First-principles data

Y3Sc3RhPbSi (space group P-6) by hybrid DFT (HSE06) (remark: doubtful: the average over energy may be far from the value at the Fermi level itself, and can even change the other way) -> density of states within about 0.4 eV of the Fermi level 0.743 states/eV per atom
Zr8CN7 (space group P4/mmm), neutral O at an interstitial site (O_i), 32-atom supercell by DFT-PBEsol -> density of states within about 0.4 eV of the Fermi level 0.269 states/eV per atom